DFT results

[r²SCAN+rVV10] Sb on In's site beside a vacancy of Se in free-standing monolayer InSe (remark: such values missed their lab check): transition level above valence band (0/-1) = 1.46 eV, transition level below conduction band (0/-1) = 0.61 eV, transition level relative to the vacuum level (0/-1) = -4.81 eV, transition level above valence band (-1/-2) = 2.19 eV, transition level below conduction band (-1/-2) = -0.12 eV, transition level relative to the vacuum level (-1/-2) = -4.08 eV
[rev-vdW-DF2] Au_S in free-standing monolayer 1T-SnS₂ (remark: a carrier spreads over the cell; such values missed their lab check): transition level above valence band (+1/0) = 1.14 eV, transition level below conduction band (+1/0) = 0.35 eV, transition level relative to the vacuum level (+1/0) = -5.81 eV
[HSE06] rutile titania in P4₂/mnm, lithium interstitial (Liᵢ) (remark: a lower state may be missing; the host's gap is unsure; this method missed its lab check): transition level above valence band (+1/0) = 3.22 eV, transition level below conduction band (+1/0) = 0.19 eV
[DD-RSH-CAM] A-type lanthanum(III) oxide, molybdenum atom occupying a lanthanum lattice site (Mo_La) (remark: less sure for a partly filled d or f shell; r2SCAN misplaces the host's 4f levels; the carriers may be the host's own; a charge may not be stable; the host's gap may be too wide): transition level above valence band (+4/+3) = 1.53 eV, transition level below conduction band (+4/+3) = 4.75 eV